First-principles data

1. SiMe2(NMe2)2 adsorbed on hydroxylated β-Ga2O3(010), with 5.8 terminal OH and 5.8 bridging OH per nm², molecularly adsorbed at 0.73 per nm²: r2SCAN+rVV10 deformation energy of the surface 0.10 eV, energy cost of distorting the adsorbate from its free geometry to its adsorbed geometry 0.14 eV, interaction energy of the deformed adsorbate and surface -1.28 eV, E_ads,nl (nonlocal dispersion part of the adsorption energy) -0.54 eV
2. α-cristobalite SiO2(101) surface with 4.9 single silanol groups per nm², band of the skeletal bend at CH bonded to two C and Mg (the lower in wavenumber of 2 such; 2 modes per cell) at the reacting site after the step O-SiMe3* + MgCp2 → O-Mg(C5H5)* + Si(C5H5)Me3 (earlier: SiMe3(NMe2) binds at O-H and loses NMe2 as HNMe2), 1.6 nm² supercell: rev-vdW-DF2 (remark: not checked against measurements; the product may have lower forms) infrared intensity per cell for polarization perpendicular to the surface 0.3 km/mol
3. In-O bond-breaking step in wet etching of In2O3 (modeled by the In(OH)F(H2O)-OIn(OH)2(H2O) cluster) by liquid water, hydrolysis in pure water, 3 additional explicit water molecules: ωB97M-V/C-PCM//B3LYP-D4 (remark: this method missed its lab check; includes the metal's uptake of water; the metal may hold too few waters; forms with a further bridge, which can be much lower, were left out) Gibbs free energy of the reactant complex relative to the separated reactants at 25 °C -90.1 kJ mol⁻¹, relative Gibbs free energy of the In–O cleavage TS at 25 °C (separated reactants = 0) -51.1 kJ mol⁻¹, Gibbs energy ΔG of the post-reactive complex relative to the reactants at infinite separation (25 °C) -60.6 kJ mol⁻¹
4. aqueous reaction of the HF2⁻ ion with GeF3-NHGe(OH)3 (a model cluster for the oxidised surface of germanium nitride) that breaks the Ge–N bond, microsolvated by 3 extra waters, 1 mol/L etchant, associative route, not the most favorable path found: PBE0-D3(BJ)/SMD//B3LYP-D4 (remark: this method missed its lab check; rough, as a constrained structure stands in for a saddle) overall free-energy barrier ΔG‡ (25 °C, largest climb from the reactants or any earlier minimum) 48.1 kJ mol⁻¹
5. zinc-blende-phase Al0.67Sc0.33N alloyed with P on 4.17% of the anion sublattice, cell and ions relaxed to zero stress, single Al32Sc16P2N46 SQS cell: DFT (r2SCAN) (remark: not checked against measurements) ΔE vs. wurtzite (B4) 101.5 meV per formula unit
6. gaseous BH2(NMe2), name: (dimethylamino)borane: binary-encounter-Bethe (BEB) theory on G0W0 levels//ωB97X-D3(BJ) (remark: not checked against measurements) total electron impact ionisation cross-section at 70 eV 10.8 Å², total electron impact ionisation cross-section at 100 eV 10.5 Å², total electron impact ionisation cross-section at 200 eV 8.31 Å², total electron impact ionisation cross-section at 500 eV 4.85 Å², total electron impact ionisation cross-section at 1000 eV 2.93 Å²
7. sublimation of solid VF5 to gaseous VF5, chain structure, space group Pnma, 8 formula units per primitive cell: PBE0-D4//rev-vdW-DF2 (remark: the same calculation in rev-vdW-DF2 missed its lab check on differences between like compounds) enthalpy change on sublimation at 298 K 33.5 kJ mol⁻¹
8. bimolecular gas-phase exchange ReF6 + AlCl3 → ReClF5 + AlCl2F: ωB97M-V//ωB97X-D3(BJ) Eckart tunneling correction factor for the highest transition state at 100 °C 1, Eckart tunneling correction factor for the highest transition state at 200 °C 1, Eckart tunneling correction factor for the highest transition state at 300 °C 1, Eckart tunneling correction factor for the highest transition state at 400 °C 1